* W (space group No. 229), strained along the (110) plane normal, no lateral cell relaxation: DFT (r2SCAN) E_strain at tensile strain ε = 1.2% 3.7 meV per atom, E_strain at tensile strain ε = 3% 22.6 meV per atom, E_strain at tensile strain ε = 6% 85.0 meV per atom, E_strain at tensile strain ε = 9% 179.5 meV per atom, E_strain at tensile strain ε = 12% 298.0 meV per atom, E_strain at tensile strain ε = 15% 433.3 meV per atom
* AlN (space group No. 186), ordered alloy formed by replacing 1 out of every 8 Al atoms with Ga, WZ structure, P3m1 Al7GaN8 cell, charge state q = 0, (10-10)[-12-10] shear loading, other σij = 0: DFT (r2SCAN) elastic strain energy per atom at a shear strain of 1.4% 0.9 meV per atom, elastic strain energy per atom at a shear strain of 3.5% 5.3 meV per atom, elastic strain energy per atom at a shear strain of 7% 21.0 meV per atom, elastic strain energy per atom at a shear strain of 10.5% 46.2 meV per atom, elastic strain energy per atom at a shear strain of 14% 79.7 meV per atom, elastic strain energy per atom at a shear strain of 17.5% 119.8 meV per atom
* Si (space group No. 227), under uniaxial tension along [110], all other stress components relaxed: DFT (r2SCAN) E_strain at tensile strain ε = 1% 1.1 meV per atom, E_strain at tensile strain ε = 2.5% 6.6 meV per atom, E_strain at tensile strain ε = 5% 25.3 meV per atom, E_strain at tensile strain ε = 7.5% 54.4 meV per atom, E_strain at tensile strain ε = 10% 92.2 meV per atom, E_strain at tensile strain ε = 12.5% 136.9 meV per atom
* GaN (space group No. 186), ordered alloy formed by replacing 1 out of every 8 Ga atoms with Fe, hexagonal wurtzite, P3m1-symmetric Ga7FeN8 cell with no net charge, stretched along [0001], free of lateral and shear stress: DFT (r2SCAN) E_strain at tensile strain ε = 1% 1.1 meV per atom, E_strain at tensile strain ε = 2.5% 7.4 meV per atom, E_strain at tensile strain ε = 5% 29.3 meV per atom, E_strain at tensile strain ε = 7.5% 64.2 meV per atom, E_strain at tensile strain ε = 10% 110.6 meV per atom, E_strain at tensile strain ε = 12.5% 165.4 meV per atom